Computed values

At the r2SCAN+rVV10 level, a Ru atom (in O4Ru; bonded to 4 O, and to N of the surface) of reacted RuO4 (turned into H2NO4Ru (with NH2 from the slab, on Si)) on amorphous Si2N2O with 1.7 NH2, 3.4 OH and 3.4 NH per nm² (coverage 0.85 per nm²) (remark: one small patch, and a learned potential made the glass; the surface is metastable, as it has a lower form; other products may be lower) shows a shortest Ru-O bond distance of 1.66 Å, a maximum Ru–O bond length of 1.98 Å, an adsorbate–surface Ru–N bond length of 1.90 Å and a height relative to the topmost heavy atom of the surface before adsorption of 0.8 Å.